{"compound": "reaction Ru(C6H6)(chd)* → Ru(C6H6)* + chd* on Al-terminated RuAl(100) precovered with 22.3 Ru per nm²", "system": "1.61 nm² cell, chd: 1,3-cyclohexadiene", "method": "optB88-vdW//rev-vdW-DF2", "remark": "the same calculation in rev-vdW-DF2 missed its lab check on clean surfaces' barriers; the search may have missed a lower arrangement of the layer; no saddle, and the path may rise further", "E_a,app along the proposed path (gas-phase reactant as reference) [eV]": -4.98}
{"compound": "dissociation of Al(C2H5)3* into Al(C2H5)2* and C2H5* on the Al/Ir-terminated IrAl(110) surface precovered with 15.6 Ir atoms per nm²", "system": "A = 1.02 nm²", "method": "rev-vdW-DF2", "remark": "this method missed its lab check on clean surfaces' barriers; no saddle, as the path falls straight to the products", "E_a,app along the proposed path (gas-phase reactant as reference) [eV]": -3.18}
{"compound": "splitting of Si3H8* into SiH3SiH2* and SiH3* on the silicon-terminated (110) face of Mo3Si already carrying 17.0 adsorbed oxygen atoms per square nanometer", "system": "A = 1.35 nm²", "method": "r²SCAN+rVV10//rev-vdW-DF2", "remark": "the same calculation in rev-vdW-DF2 missed its lab check on clean surfaces' barriers; the layer has a lower arrangement that the search missed; the surface itself rearranges; the program warned about an electronic state; counts from the reactant's rearranged layer; the top may be too high, as its layer is in a higher form than the reactant's; the search may have missed a lower arrangement of the layer; may include a further rebuilding of the surface; no saddle, and the path may rise further", "E_a,app along the proposed path (gas-phase reactant as reference) [eV]": 2.49}
{"compound": "SiH2I2* dissociation to SiH2I* + I* at the (110) surface of molybdenum", "method": "rev-vdW-DF2", "remark": "this method missed its lab check; it probably has a faster way to split; no saddle, as the path falls straight to the products; a reactant or product has no intact minimum; further bonds break past the saddle", "E_a,app along the proposed path (gas-phase reactant as reference) [eV]": -0.77}